Simulation summary

| Formula | Symmetry | Functional | Result |
|---|---|---|---|
| Hf₅Ti₃C₂N₄ | P1 | DFT-r2SCAN | mean distance from Ti to its 4 nearest neighbours 2.184 Å |
| HfTiN₂Se | C2/m | DFT-r2SCAN | mean distance from Ti to its 4 nearest neighbours 2.007 Å; mean distance from Hf to its 4 nearest neighbours 2.145 Å |